DFT results

Task: estimate the rev-vdW-DF2//r2SCAN+rVV10 result for NH2/H-terminated GaN(10-10) (NH2 on every top Ga, H on every top N) with 2.0 NH2 nm⁻² exchanged for Br (0.99 nm² surface cell).
Answer: vacuum level shift relative to the unmodified surface, referenced to the electrostatic potential deep in the slab 0.82 eV

Q: What does r2SCAN+rVV10 give for the initially bare β-Si3N4(10-10) surface after substitution of 3 Br for each of 1.5 N atoms per nm² (1.32 nm² surface cell) (remark: a rebuilt layer, which a real surface needn't reach)?
A: The vacuum level shift relative to the unmodified surface, referenced to the electrostatic potential deep in the slab is -0.09 eV.

Q: What does HSE06//r2SCAN+rVV10 give for initially bare α-quartz SiO2(0001), closed by siloxane bridges, after replacing 4.9 O per nm² by S (1.44 nm² cell)?
A: The vacuum level shift relative to the unmodified surface, referenced to the electrostatic potential deep in the slab is -0.03 eV.

Q: What does rev-vdW-DF2//r2SCAN+rVV10 give for initially unpassivated 4H-SiC(11-20) with 29.8 nm⁻² adsorbed F (1.07 nm² surface cell) (remark: a rebuilt layer, which a real surface needn't reach; r2SCAN+rVV10 missed its lab check on level shifts)?
A: The vacuum level shift relative to the unmodified surface, referenced to the electrostatic potential deep in the slab is 0.95 eV.

Q: What does r2SCAN+rVV10 give for Ge(100)-(2×1):H (one H on each dimer atom) after adsorbing 2.3 HF per nm² (1.28 nm² surface cell) (remark: a rebuilt layer, which a real surface needn't reach; this method missed its lab check on level shifts)?
A: The vacuum level shift relative to the unmodified surface, referenced to the electrostatic potential deep in the slab is 0.47 eV.

Task: estimate the r2SCAN+rVV10 result for fluorinated α-Al2O3 (0001) surface with 15.3 bridging F/nm², after uptake of 5.8 HF/nm² (1.37 nm² surface cell) (remark: a rebuilt layer, which a real surface needn't reach).
Answer: vacuum level shift relative to the unmodified surface, referenced to the electrostatic potential deep in the slab -0.92 eV